Computed values

Task: estimate the r2SCAN result for Ca1 Ge3 Pd5 [Cmcm, orthorhombic].
Answer: cell volume per atom 18 Å^3/atom

Q: What does r2SCAN give for Co1 K2 Mn1 S4 [P2/m, monoclinic]?
A: The cell volume per atom is 20 Å^3/atom.